Relaxed structures from a DFT study of the reaction Si-CH3 + HBr → Si-Br + CH4 of one molecule with one Si-CH3 bond in organosilicate glass (SiCOH) with one methyl group to three Si (modelled as Si30C10O55H30)

They can include metastable forms, forms that only their symmetry keeps from distorting, and reference structures, such as a clean host or a free molecule. Many lattices were held, and may come from another functional. Learned potentials proposed many of the starting structures, and made any amorphous part.

A cell of the film with the gas or its products, at a minimum along the reaction's path (1 Br, 10 C, 31 H, 55 O and 30 Si atoms), relaxed in r2SCAN+rVV10:
127
Lattice="12.0529 -0.1665 0.149 -0.1665 11.8521 0.194 0.1479 0.1981 12.4905" pbc="T T T"
O 10.384 0.075 0.22
H 2.943 3.954 0.549
O 3.83 9.117 0.551
C 8.34 9.47 0.587
O 4.242 1.154 0.654
Si 8.754 5.378 0.715
H 9.415 9.64 0.656
Si 2.664 1.542 0.761
H 7.839 10.323 1.048
O 6.685 2.059 1.129
O 5.722 7.351 1.115
C 2.403 3.296 1.239
H 1.34 3.559 1.2
H 10.248 7.262 1.184
H 8.089 8.584 1.174
O 9.34 2.151 1.42
O 7.931 4.327 1.649
H 2.884 6.314 1.583
Si 10.127 0.763 1.661
Si 5.473 1.143 1.676
Si 4.453 8.177 1.729
O 1.932 0.523 1.826
C 9.714 6.514 1.777
Si 7.923 2.751 1.918
O 5.853 11.487 2.118
H 2.772 3.491 2.251
H 10.456 5.919 2.321
C 3.206 6.996 2.376
O 11.506 1.065 2.455
H 9.094 7.031 2.515
O 9.021 11.62 2.698
H 2.326 7.517 2.763
Si 0.743 0.452 2.927
O 5.018 9.117 2.936
O 4.936 1.722 3.105
H 11.575 7.782 3.09
H 3.631 6.393 3.185
Si 5.721 10.48 3.393
O 7.766 2.446 3.485
O 0.125 10.783 3.45
O 7.214 10.188 3.965
Si 8.601 11.01 4.133
C 11.611 7.909 4.174
O 1.216 1.16 4.298
H 0.534 7.741 4.382
O 4.859 11.268 4.538
Si 4.94 1.033 4.58
H 10.842 7.267 4.617
Si 11.35 9.658 4.635
O 9.756 10.019 4.628
O 8.579 0.403 4.968
Si 7.771 1.814 4.96
O 3.629 1.489 5.363
O 6.237 1.544 5.408
H 6.394 7.78 5.478
Si 2.034 1.485 5.662
H 1.672 3.919 5.654
Br 2.876 7.936 5.777
O 8.487 2.887 5.907
H 7.251 6.322 6.013
H 5.478 6.354 5.99
C 6.371 6.951 6.192
O 11.849 9.946 6.151
C 1.471 3.091 6.34
H 0.392 3.059 6.528
H 3.044 9.017 6.728
O 1.816 0.317 6.766
H 11.988 6.677 7.015
H 1.97 3.3 7.291
Si 8.938 3.247 7.405
O 9.736 4.65 7.393
H 0.768 5.463 7.591
Si 11.366 10.096 7.678
C 0.07 6.279 7.793
Si 6.409 7.553 7.924
O 10.55 11.475 7.876
O 9.897 2.061 7.97
O 3.256 10.28 7.963
O 10.427 8.857 8.083
O 7.817 8.338 8.176
O 5.219 8.619 8.245
Si 1.963 11.24 8.223
O 8.143 0.07 8.269
O 7.614 3.342 8.325
H 3.741 4.605 8.347
O 0.66 10.292 8.447
Si 9.682 0.541 8.489
H 0.537 6.953 8.518
Si 10.527 5.475 8.574
O 6.279 6.291 8.948
Si 4.534 9.897 8.927
O 5.493 11.194 8.943
H 3.173 6.126 9.046
Si 9.223 8.221 8.954
O 9.579 6.661 9.162
C 3.662 5.174 9.28
O 2.46 0.26 9.357
Si 6.811 11.842 9.609
O 10.736 4.426 9.79
Si 7.219 3.004 9.862
O 6.677 1.483 9.961
H 3.021 4.61 9.965
Si 5.343 5.438 9.971
O 9.899 0.481 10.093
O 6.056 4.013 10.305
O 9.121 9.024 10.356
O 3.999 9.541 10.4
O 0.251 0.3 10.678
H 1.333 8.008 10.66
O 8.55 3.178 10.773
O 7.291 10.922 10.836
Si 1.844 0.229 10.861
Si 10.056 3.717 11.064
O 6.7 8.428 11.231
Si 10.944 0.858 11.259
Si 7.914 9.518 11.348
O 11.035 2.468 11.405
O 5.266 6.244 11.394
H 2.546 6.994 11.47
C 1.962 7.916 11.553
O 2.265 1.51 11.738
Si 3.05 9.392 11.71
O 2.126 10.73 11.81
Si 6.405 7.121 12.14
O 9.969 4.779 12.272
O 7.799 6.313 12.272
H 1.296 7.824 12.418

A cell of the film with the gas or its products, at a minimum along the reaction's path (1 Br, 10 C, 31 H, 55 O and 30 Si atoms), relaxed in r2SCAN+rVV10:
127
Lattice="12.0529 -0.1665 0.149 -0.1665 11.8521 0.194 0.1479 0.1981 12.4905" pbc="T T T"
O 10.368 0.154 0.333
H 9.437 9.68 0.342
C 8.356 9.533 0.391
H 2.792 4.048 0.555
O 3.622 9.2 0.63
O 4.116 1.261 0.76
Si 2.532 1.63 0.78
Si 8.62 5.449 0.841
H 7.929 10.396 0.907
H 8.157 8.654 1.008
C 2.24 3.386 1.233
H 1.176 3.639 1.168
H 10.179 7.299 1.17
O 5.529 7.429 1.167
O 6.55 2.152 1.269
O 9.208 2.198 1.483
H 2.67 6.387 1.708
O 1.759 0.618 1.818
Si 10.02 0.831 1.755
Si 5.339 1.218 1.792
O 7.841 4.392 1.808
C 9.614 6.631 1.827
Si 4.262 8.252 1.79
Si 7.817 2.807 2.042
O 5.713 11.552 2.191
H 2.582 3.589 2.253
H 10.331 6.051 2.418
C 3.024 7.084 2.474
H 9.024 7.235 2.521
O 11.356 1.16 2.61
O 8.895 11.65 2.722
H 2.159 7.628 2.865
Si 0.631 0.53 2.975
O 4.825 9.189 2.995
O 4.815 1.758 3.241
H 11.718 7.757 3.249
H 3.454 6.496 3.292
Si 5.599 10.514 3.445
O 0.019 10.849 3.456
O 7.711 2.456 3.605
O 7.104 10.153 3.936
H 7.693 5.742 4.082
Si 8.486 10.97 4.128
O 1.188 1.194 4.333
C 11.708 7.974 4.319
H 0.653 7.935 4.572
Si 11.263 9.719 4.648
O 9.649 9.948 4.551
O 4.804 11.292 4.64
Si 4.863 1.05 4.708
H 9.331 5.428 4.718
H 10.998 7.292 4.795
C 8.389 5.95 4.897
O 8.462 0.324 5.01
H 8.554 7.028 4.967
Si 7.714 1.769 5.057
O 3.557 1.467 5.522
O 6.174 1.561 5.518
Si 1.946 1.509 5.734
H 1.684 3.956 5.696
H 7.958 5.598 5.832
O 8.505 2.767 6.026
Br 5.328 7.105 5.989
O 11.675 10.139 6.157
C 1.399 3.14 6.367
H 0.309 3.155 6.479
O 1.624 0.359 6.826
H 11.893 6.669 7.044
H 1.84 3.33 7.351
Si 8.871 3.231 7.515
O 9.714 4.604 7.48
H 0.694 5.535 7.743
Si 11.174 10.148 7.685
O 7.65 8.166 7.842
O 10.234 8.859 7.923
C 12.022 6.179 8.013
Si 6.12 7.655 7.967
O 3.063 10.291 8.011
O 10.326 11.478 8.009
O 9.777 2.08 8.219
Si 1.776 11.242 8.256
O 7.944 0.149 8.359
O 7.497 3.41 8.352
H 3.493 4.745 8.408
O 5.201 8.853 8.483
O 0.456 10.302 8.468
Si 10.424 5.526 8.634
H 0.388 7.083 8.555
Si 9.491 0.545 8.653
Si 8.998 8.223 8.749
O 6.039 6.382 8.954
Si 4.328 10.088 9.009
O 5.212 11.445 8.968
O 9.41 6.708 9.113
H 2.941 6.233 9.186
O 2.288 0.262 9.392
C 3.438 5.275 9.365
Si 6.739 0.114 9.465
Si 7.072 3.118 9.892
O 10.629 4.575 9.925
H 2.817 4.684 10.047
Si 5.136 5.519 10.013
O 6.544 1.602 10.058
O 8.76 9.135 10.061
O 9.682 0.437 10.264
O 5.874 4.103 10.282
O 3.836 9.739 10.501
H 1.247 8.051 10.641
O 12.152 0.275 10.827
O 8.379 3.351 10.819
O 6.965 10.953 10.844
Si 1.683 0.298 10.893
Si 9.896 3.826 11.145
Si 7.711 9.572 11.241
Si 10.787 0.924 11.339
O 6.548 8.434 11.274
O 10.825 2.534 11.444
O 5.115 6.287 11.453
H 2.447 7.082 11.523
C 1.833 7.986 11.565
O 2.185 1.57 11.743
Si 2.864 9.497 11.776
O 1.885 10.796 11.886
Si 6.246 7.162 12.22
O 9.823 4.842 12.391
O 7.627 6.346 12.409
H 1.127 7.881 12.396

A cell of the film after the reaction, with the volatile product taken out (1 Br, 9 C, 27 H, 55 O and 30 Si atoms), relaxed in r2SCAN+rVV10:
122
Lattice="12.0529 -0.1665 0.149 -0.1665 11.8521 0.194 0.1479 0.1981 12.4905" pbc="T T T"
O 10.272 0.134 0.282
H 2.803 4.024 0.609
O 3.684 9.182 0.571
C 8.207 9.53 0.584
H 9.282 9.711 0.631
O 4.101 1.22 0.723
Si 2.523 1.608 0.809
Si 8.606 5.431 0.806
H 7.709 10.379 1.056
O 6.532 2.132 1.205
O 5.543 7.396 1.161
H 7.977 8.643 1.179
C 2.26 3.362 1.293
H 1.197 3.625 1.253
H 10.102 7.325 1.271
O 9.19 2.194 1.47
Si 9.994 0.818 1.719
Si 5.329 1.201 1.749
H 2.672 6.395 1.711
O 7.802 4.379 1.754
Si 4.285 8.247 1.763
O 1.784 0.587 1.864
C 9.568 6.577 1.863
Si 7.784 2.796 1.995
O 5.721 11.547 2.171
H 2.626 3.549 2.307
H 10.308 5.984 2.411
O 11.364 1.138 2.525
C 3.017 7.118 2.458
H 8.943 7.093 2.598
O 8.901 11.655 2.743
H 2.15 7.685 2.81
Si 0.609 0.523 2.977
O 4.858 9.181 2.966
O 4.793 1.757 3.188
H 11.616 7.786 3.204
H 3.426 6.56 3.306
Si 5.597 10.52 3.433
O -0.004 10.85 3.494
O 7.643 2.454 3.555
O 7.093 10.199 3.971
Si 8.476 11.016 4.163
O 1.098 1.227 4.342
C 11.614 7.965 4.282
H 0.549 7.872 4.525
O 9.634 10.01 4.633
O 4.755 11.295 4.599
Si 4.817 1.054 4.658
H 10.879 7.292 4.735
Si 11.239 9.714 4.68
O 8.447 0.393 5.018
Si 7.654 1.813 5.026
O 3.505 1.479 5.455
O 6.119 1.566 5.481
H 1.66 3.997 5.648
Si 1.904 1.548 5.716
Br 6.01 6.929 5.928
O 8.396 2.87 5.97
O 11.706 10.04 6.197
C 1.395 3.193 6.342
H 0.311 3.216 6.495
O 1.601 0.419 6.836
H 11.847 6.745 7.086
H 1.874 3.394 7.305
O 9.618 4.682 7.437
Si 8.81 3.284 7.462
H 0.622 5.521 7.661
Si 11.209 10.167 7.722
O 10.379 11.533 7.934
C 11.98 6.175 8.01
Si 6.215 7.636 8.005
O 3.078 10.368 7.973
O 9.758 2.119 8.088
O 7.645 8.373 8.143
O 10.261 8.915 8.079
O 7.986 0.128 8.32
O 5.04 8.692 8.293
Si 1.796 11.308 8.261
O 7.47 3.403 8.357
H 3.559 4.748 8.359
O 0.489 10.36 8.505
Si 9.523 0.59 8.568
Si 10.373 5.532 8.618
H 0.384 7.008 8.598
Si 9.054 8.278 8.941
Si 4.333 9.992 8.931
O 5.325 11.269 8.946
O 6.108 6.359 8.985
H 3.002 6.232 9.145
O 9.403 6.721 9.162
C 3.488 5.267 9.321
O 2.306 0.328 9.398
Si 6.635 11.901 9.637
Si 7.061 3.064 9.89
O 10.569 4.519 9.864
O 6.522 1.543 9.998
H 2.849 4.671 9.982
Si 5.172 5.492 10.011
O 9.729 0.5 10.173
O 5.882 4.066 10.31
O 8.924 9.095 10.329
O 3.832 9.631 10.418
H 1.188 8.066 10.691
O 8.376 3.261 10.82
O 12.157 0.221 10.862
Si 1.696 0.304 10.9
O 7.083 10.963 10.864
Si 9.884 3.787 11.123
Si 10.792 0.917 11.313
O 6.549 8.454 11.271
O 10.857 2.528 11.442
O 5.121 6.28 11.441
Si 7.741 9.57 11.36
H 2.396 7.065 11.526
C 1.812 7.988 11.589
Si 2.896 9.469 11.736
O 2.128 1.579 11.784
O 1.967 10.802 11.854
Si 6.25 7.161 12.199
O 9.808 4.829 12.349
O 7.641 6.355 12.364
H 1.141 7.91 12.451

A cell of the film with the gas or its products, at a minimum along the reaction's path (1 Br, 10 C, 31 H, 55 O and 30 Si atoms), relaxed in r2SCAN+rVV10:
127
Lattice="12.0529 -0.1665 0.149 -0.1665 11.8521 0.194 0.1479 0.1981 12.4905" pbc="T T T"
O 10.287 0.061 0.207
H 2.87 3.936 0.6
O 3.734 9.14 0.553
C 8.218 9.474 0.613
O 4.169 1.118 0.652
Si 8.65 5.368 0.725
H 9.295 9.611 0.718
Si 2.593 1.519 0.753
H 7.729 10.35 1.044
O 6.601 2.039 1.133
O 5.558 7.286 1.058
H 10.122 7.274 1.2
H 7.918 8.605 1.203
C 2.348 3.26 1.286
H 1.284 3.524 1.282
O 9.259 2.13 1.433
Si 10.048 0.74 1.653
Si 5.398 1.109 1.674
O 7.852 4.304 1.668
H 2.678 6.36 1.666
Si 4.343 8.161 1.704
O 1.848 0.472 1.784
C 9.597 6.518 1.79
Si 7.839 2.726 1.928
O 5.788 11.454 2.111
H 2.745 3.429 2.292
H 10.344 5.93 2.334
O 11.433 1.031 2.443
C 3.055 7.064 2.415
H 8.968 7.025 2.528
O 8.957 11.585 2.692
H 2.211 7.657 2.78
Si 0.673 0.413 2.898
O 4.975 9.065 2.909
O 4.855 1.66 3.113
H 11.617 7.698 3.152
H 3.453 6.481 3.251
Si 5.657 10.433 3.373
O 7.672 2.392 3.487
O 0.055 10.75 3.45
O 7.146 10.167 3.965
Si 8.545 10.971 4.124
C 11.633 7.872 4.23
O 1.18 1.123 4.256
H 0.569 7.761 4.459
O 4.761 11.191 4.516
Si 4.874 0.95 4.575
Si 11.289 9.623 4.642
O 9.688 9.95 4.598
H 10.895 7.207 4.691
O 8.546 0.364 4.964
Si 7.706 1.758 4.96
O 3.573 1.45 5.378
O 6.179 1.433 5.406
Br 4.682 4.61 5.452
Si 1.954 1.443 5.642
H 4.12 3.295 5.559
H 1.504 3.872 5.581
H 6.833 8.216 5.609
H 5.362 7.246 5.654
H 6.953 6.461 5.803
O 8.412 2.848 5.894
C 6.365 7.343 6.077
O 11.761 9.924 6.162
C 1.376 3.054 6.296
H 0.309 2.971 6.535
O 1.716 0.289 6.743
H 11.903 6.677 7.027
H 1.904 3.313 7.219
Si 8.867 3.229 7.386
O 9.654 4.64 7.379
H 0.676 5.44 7.578
Si 11.284 10.088 7.692
C 12.041 6.095 7.943
Si 6.331 7.616 7.893
O 10.464 11.466 7.866
O 9.844 2.058 7.954
O 3.172 10.296 7.958
O 10.346 8.851 8.108
Si 1.884 11.228 8.215
O 8.064 0.086 8.251
O 7.544 3.305 8.302
H 3.561 4.618 8.303
O 7.728 8.365 8.274
O 5.115 8.618 8.271
Si 9.605 0.543 8.476
H 0.459 6.917 8.534
O 0.572 10.293 8.461
Si 10.438 5.46 8.568
O 6.156 6.253 8.775
Si 4.431 9.914 8.913
O 5.422 11.194 8.925
Si 9.155 8.215 9
H 3.038 6.13 9.055
C 3.535 5.174 9.245
O 9.495 6.646 9.159
O 2.358 0.289 9.333
Si 6.737 11.834 9.595
Si 7.127 2.995 9.838
O 10.642 4.415 9.787
Si 5.245 5.435 9.857
O 6.601 1.471 9.965
H 2.935 4.606 9.965
O 9.815 0.484 10.081
O 5.951 4.013 10.219
O 9.087 8.995 10.418
O 3.922 9.581 10.405
H 1.266 8.025 10.637
O 0.168 0.33 10.678
Si 1.762 0.254 10.841
O 8.441 3.2 10.77
O 7.236 10.905 10.808
Si 9.951 3.722 11.065
O 6.635 8.419 11.226
Si 10.851 0.863 11.254
O 5.197 6.254 11.273
O 10.922 2.471 11.417
Si 7.844 9.509 11.359
H 2.472 7.019 11.467
C 1.883 7.939 11.539
O 2.2 1.531 11.722
Si 2.965 9.42 11.701
O 2.037 10.756 11.797
Si 6.302 7.097 12.095
O 9.872 4.783 12.276
O 7.684 6.28 12.278
H 1.205 7.849 12.395

A cell of the film with the gas or its products, at a minimum along the reaction's path (1 Br, 10 C, 31 H, 55 O and 30 Si atoms), relaxed in r2SCAN+rVV10:
127
Lattice="12.0529 -0.1665 0.149 -0.1665 11.8521 0.194 0.1479 0.1981 12.4905" pbc="T T T"
O 10.49 0.043 0.319
O 3.928 9.096 0.56
C 8.383 9.487 0.596
H 2.991 3.947 0.684
H 9.465 9.618 0.652
O 4.348 1.164 0.778
Si 2.763 1.523 0.847
Si 8.824 5.357 0.834
H 7.922 10.377 1.028
H 10.239 7.336 1.108
O 5.744 7.275 1.185
H 8.104 8.636 1.222
O 6.767 2.105 1.273
C 2.453 3.263 1.349
H 1.384 3.498 1.291
O 9.427 2.109 1.526
H 2.83 6.37 1.741
Si 10.226 0.727 1.755
Si 5.577 1.148 1.801
C 9.802 6.587 1.774
Si 4.505 8.164 1.765
O 2.031 0.477 1.891
O 8.086 4.324 1.862
Si 8.037 2.735 2.065
O 5.989 11.494 2.202
H 10.617 6.057 2.274
H 2.792 3.448 2.374
C 3.207 7.082 2.481
H 9.215 7.102 2.541
O 11.608 1.024 2.551
H 2.364 7.68 2.84
O 9.138 11.563 2.781
Si 0.85 0.406 2.993
O 5.105 9.106 2.952
O 5.032 1.666 3.251
H 3.603 6.511 3.327
H 11.852 7.671 3.253
Si 5.856 10.432 3.431
O 0.245 10.737 3.533
O 7.884 2.359 3.617
H 11.93 4.391 3.598
H 10.148 4.235 3.676
O 7.342 10.08 3.981
C 11.085 4.049 4.202
Si 8.718 10.91 4.192
C 11.843 7.852 4.33
O 1.346 1.114 4.364
H 11.194 2.98 4.39
H 0.769 7.74 4.584
O 5.026 11.18 4.62
Si 5.082 0.931 4.702
Si 11.478 9.604 4.719
O 9.874 9.901 4.657
H 11.093 7.19 4.775
O 8.679 0.276 5.057
Si 7.901 1.704 5.082
H 11.073 4.58 5.154
O 3.754 1.288 5.512
O 6.364 1.456 5.539
H 6.398 7.753 5.5
Si 2.166 1.391 5.72
O 8.643 2.754 6.029
H 7.009 6.167 6.004
H 5.268 6.493 6.03
C 6.254 6.934 6.211
O 11.931 9.95 6.236
Br 1.687 3.432 6.362
O 1.775 0.367 6.888
H 0.093 6.64 6.925
Si 9.044 3.191 7.52
O 9.835 4.6 7.481
Si 11.403 10.077 7.754
Si 6.399 7.531 7.941
O 10.569 11.442 7.949
H 0.906 5.513 8.03
C 0.137 6.287 7.96
O 3.264 10.299 7.973
O 7.837 8.278 8.148
O 10.457 8.823 8.106
O 9.979 2.033 8.173
O 8.189 0.058 8.35
O 5.237 8.622 8.256
Si 1.99 11.232 8.302
O 7.688 3.319 8.388
H 3.678 4.584 8.444
O 0.68 10.291 8.544
Si 9.73 0.495 8.611
H 0.446 7.13 8.587
Si 10.572 5.459 8.671
Si 4.538 9.908 8.911
O 5.514 11.2 8.926
O 6.266 6.28 8.98
Si 9.23 8.194 8.957
H 3.179 6.131 9.151
O 9.587 6.64 9.199
O 2.521 0.25 9.428
C 3.653 5.168 9.37
Si 6.816 11.821 9.643
Si 7.25 2.981 9.915
O 10.754 4.437 9.91
O 6.703 1.461 10.014
Si 5.353 5.412 10.013
H 3.022 4.627 10.083
O 9.949 0.365 10.213
O 6.07 3.985 10.317
O 9.109 9.02 10.344
O 4.041 9.549 10.405
H 1.419 7.967 10.698
O 0.336 0.318 10.765
Si 1.928 0.225 10.937
O 8.56 3.164 10.858
O 7.24 10.864 10.863
Si 10.07 3.689 11.156
Si 11.004 0.819 11.345
O 6.757 8.346 11.307
Si 7.922 9.487 11.373
O 11.043 2.43 11.464
O 5.306 6.189 11.453
H 2.621 6.977 11.55
C 2.038 7.902 11.6
Si 3.125 9.382 11.733
O 2.39 1.492 11.816
O 2.196 10.715 11.875
Si 6.445 7.046 12.217
O 10.008 4.72 12.392
O 7.817 6.21 12.391
H 1.362 7.837 12.46

A cell of the film after the reaction, with the volatile product taken out (1 Br, 9 C, 27 H, 55 O and 30 Si atoms), relaxed in r2SCAN+rVV10:
122
Lattice="12.0529 -0.1665 0.149 -0.1665 11.8521 0.194 0.1479 0.1981 12.4905" pbc="T T T"
O 10.501 0.054 0.322
O 3.925 9.123 0.565
C 8.426 9.468 0.577
H 9.506 9.617 0.614
H 3.007 3.936 0.704
O 4.332 1.139 0.777
Si 2.75 1.515 0.836
Si 8.813 5.35 0.852
H 7.957 10.337 1.041
O 5.744 7.303 1.179
H 8.175 8.595 1.184
O 6.76 2.062 1.264
H 1.395 3.502 1.309
H 10.324 7.24 1.293
C 2.461 3.251 1.362
O 9.42 2.109 1.527
H 2.839 6.362 1.701
O 1.995 0.457 1.848
Si 10.217 0.727 1.76
Si 5.562 1.122 1.798
O 8.031 4.301 1.825
Si 4.495 8.175 1.762
C 9.777 6.508 1.894
Si 8.016 2.717 2.054
O 5.964 11.469 2.206
H 2.804 3.419 2.387
C 3.194 7.077 2.449
H 10.504 5.918 2.461
O 11.588 1.028 2.573
H 9.15 7.045 2.613
H 2.338 7.667 2.791
O 9.121 11.558 2.773
Si 0.835 0.383 2.971
O 5.077 9.098 2.975
O 5.026 1.658 3.247
H 3.579 6.509 3.302
H 11.831 7.628 3.293
Si 5.834 10.423 3.448
O 0.216 10.714 3.494
O 7.878 2.359 3.612
O 7.325 10.076 3.988
Si 8.704 10.903 4.186
O 1.377 1.055 4.338
C 11.845 7.844 4.364
H 0.787 7.765 4.6
O 9.858 9.888 4.645
O 5.011 11.185 4.635
Si 5.077 0.94 4.707
Si 11.464 9.602 4.709
H 11.12 7.184 4.851
O 8.673 0.272 5.05
Si 7.902 1.704 5.077
O 3.756 1.328 5.518
O 6.365 1.462 5.538
H 6.389 7.752 5.488
Si 2.161 1.39 5.697
O 8.657 2.751 6.02
H 6.988 6.164 5.999
H 5.25 6.504 6.029
C 6.24 6.938 6.205
O 11.924 9.987 6.215
Br 1.586 3.433 6.26
O 1.783 0.383 6.884
H 0.109 6.67 6.94
Si 9.057 3.198 7.51
O 9.853 4.603 7.467
Si 11.41 10.09 7.74
Si 6.399 7.539 7.932
H 0.914 5.507 8.011
C 0.152 6.289 7.964
O 3.278 10.314 7.966
O 10.583 11.455 7.961
O 7.84 8.284 8.123
O 10.462 8.834 8.077
O 9.988 2.043 8.172
O 8.201 0.063 8.346
O 5.242 8.63 8.26
Si 1.998 11.24 8.291
O 7.7 3.333 8.38
H 3.673 4.607 8.448
O 0.692 10.291 8.522
Si 9.738 0.506 8.615
H 0.47 7.112 8.611
Si 10.581 5.465 8.661
Si 9.235 8.204 8.93
Si 4.546 9.92 8.911
O 5.529 11.207 8.927
O 6.275 6.29 8.973
H 3.181 6.148 9.171
O 9.594 6.651 9.174
O 2.52 0.259 9.418
C 3.659 5.185 9.378
Si 6.83 11.829 9.643
Si 7.26 2.993 9.905
O 10.752 4.454 9.911
O 6.719 1.472 10.007
Si 5.364 5.425 10.01
H 3.036 4.639 10.095
O 9.945 0.385 10.219
O 6.075 3.993 10.305
O 9.113 9.034 10.314
O 4.045 9.571 10.405
H 1.428 7.981 10.697
O 0.332 0.335 10.752
Si 1.924 0.238 10.924
O 8.562 3.184 10.858
O 7.257 10.88 10.869
Si 10.071 3.707 11.16
Si 11.005 0.836 11.347
O 6.764 8.364 11.298
Si 7.94 9.496 11.359
O 11.043 2.447 11.47
O 5.331 6.196 11.454
H 2.637 6.995 11.544
C 2.048 7.916 11.598
Si 3.127 9.402 11.733
O 2.387 1.509 11.799
O 2.19 10.729 11.867
Si 6.459 7.069 12.217
O 10.007 4.735 12.399
O 7.843 6.257 12.405
H 1.375 7.844 12.459

A cell of the film after the reaction, with the volatile product taken out (1 Br, 9 C, 27 H, 55 O and 30 Si atoms), relaxed in r2SCAN+rVV10:
122
Lattice="12.0529 -0.1665 0.149 -0.1665 11.8521 0.194 0.1479 0.1981 12.4905" pbc="T T T"
O 10.507 0.048 0.334
O 3.931 9.113 0.569
C 8.443 9.46 0.555
H 9.522 9.621 0.582
H 2.978 3.946 0.663
O 4.325 1.162 0.792
Si 2.741 1.527 0.824
Si 8.83 5.348 0.858
H 7.97 10.323 1.028
O 5.764 7.309 1.189
H 8.209 8.583 1.162
O 6.75 2.086 1.284
C 2.434 3.266 1.329
H 1.368 3.509 1.268
H 10.347 7.24 1.251
O 9.412 2.105 1.526
H 2.868 6.345 1.697
O 1.976 0.471 1.831
Si 10.21 0.726 1.767
Si 5.553 1.141 1.814
O 8.053 4.31 1.849
Si 4.506 8.172 1.768
C 9.81 6.516 1.871
Si 8.019 2.725 2.068
O 5.955 11.485 2.217
H 2.773 3.451 2.353
H 10.548 5.93 2.429
C 3.215 7.059 2.45
O 11.575 1.029 2.592
H 9.2 7.063 2.596
H 2.352 7.637 2.794
O 9.107 11.558 2.773
Si 0.832 0.386 2.968
O 5.072 9.105 2.98
O 5.02 1.671 3.265
H 3.605 6.491 3.3
H 11.843 7.636 3.278
Si 5.825 10.433 3.454
O 0.217 10.716 3.488
O 7.886 2.36 3.625
O 7.315 10.079 3.993
Si 8.698 10.9 4.187
O 1.395 1.049 4.332
C 11.852 7.845 4.349
H 0.794 7.772 4.588
O 9.855 9.883 4.633
O 5.002 11.193 4.643
Si 5.075 0.948 4.722
Si 11.462 9.6 4.699
H 11.129 7.179 4.831
O 8.675 0.265 5.056
Si 7.907 1.7 5.088
O 3.758 1.337 5.541
O 6.369 1.461 5.548
H 6.308 7.726 5.493
Si 2.159 1.378 5.704
O 8.668 2.739 6.034
H 6.905 6.131 5.984
H 5.174 6.492 6.073
C 6.175 6.914 6.215
O 11.919 9.983 6.206
Br 1.548 3.404 6.285
O 1.783 0.351 6.874
H 0.121 6.672 6.957
Si 9.072 3.186 7.522
O 9.873 4.588 7.474
Si 11.409 10.073 7.733
Si 6.391 7.518 7.934
H 0.932 5.507 8.022
C 0.165 6.284 7.979
O 3.281 10.293 7.97
O 10.587 11.438 7.97
O 7.847 8.242 8.09
O 10.46 8.814 8.056
O 10 2.029 8.185
O 8.207 0.055 8.349
O 5.258 8.628 8.278
Si 1.997 11.215 8.287
O 7.717 3.328 8.393
H 3.681 4.588 8.467
O 0.692 10.264 8.515
Si 9.745 0.492 8.624
H 0.477 7.105 8.632
Si 10.595 5.453 8.67
Si 9.234 8.185 8.911
Si 4.554 9.918 8.914
O 5.528 11.213 8.913
O 6.271 6.279 8.987
H 3.171 6.117 9.205
O 9.603 6.638 9.179
O 2.512 0.241 9.411
C 3.663 5.158 9.402
Si 6.829 11.825 9.639
Si 7.271 2.984 9.916
O 10.761 4.444 9.921
O 6.724 1.465 10.01
Si 5.369 5.411 10.029
H 3.049 4.597 10.115
O 9.95 0.368 10.229
O 6.089 3.984 10.321
O 9.102 9.029 10.284
O 4.062 9.581 10.414
H 1.441 7.991 10.685
O 0.336 0.317 10.765
Si 1.93 0.229 10.922
O 8.573 3.167 10.87
O 7.245 10.865 10.86
Si 10.081 3.694 11.169
O 6.771 8.348 11.296
Si 7.94 9.485 11.344
Si 11.01 0.823 11.357
O 11.054 2.434 11.475
O 5.338 6.184 11.472
H 2.641 6.994 11.531
C 2.057 7.918 11.587
Si 3.138 9.4 11.735
O 2.4 1.507 11.781
O 2.202 10.727 11.873
Si 6.469 7.061 12.226
O 10.017 4.721 12.408
O 7.852 6.247 12.415
H 1.379 7.844 12.445
